{"formula": "bare Cu(111) as against amorphous TiO2 with 4.1 × 10¹⁴ OH/cm²", "case": "initial uptake of HfCl4 after the inhibitor butylphosphonic acid (100 Pa; a full layer wherever it stays), precursor partial pressure 10 Pa", "xc": "transition-state theory on optB88-vdW//r2SCAN+rVV10 (no better than guessing on published processes)", "remark": "r2SCAN+rVV10 missed its lab check on sticking probabilities; first steps on ideal surfaces, not a film's selectivity; one patch of a glass that a learned potential made; the limits are for a further step that takes 1 s or no time; this approach missed its lab check on selectivity; uptake on Cu(111) is rough; uptake on TiO2 may be too high", "lower limit of log10 of the uptake rate on Cu(111) over that on TiO2 (150 °C)": -17.3, "lower limit of log10 of the uptake rate on Cu(111) over that on TiO2 (250 °C)": -17.3, "lower limit of log10 of the uptake rate on Cu(111) over that on TiO2 (350 °C)": -17.2, "upper limit of log10 of the uptake rate on Cu(111) over that on TiO2 (150 °C)": -11.5, "upper limit of log10 of the uptake rate on Cu(111) over that on TiO2 (250 °C)": -10.0, "upper limit of log10 of the uptake rate on Cu(111) over that on TiO2 (350 °C)": -9.0}